Calculations on orthorhombic CdBePo2 (space group Pmn21, no. 31) with HSE yield a volume per atom of 31.0 Å3/atom.

With HSE, we obtain for orthorhombic ZrNa2O3 (space group Cmmm, no. 65) a volume per atom of 12.9 Å3/atom.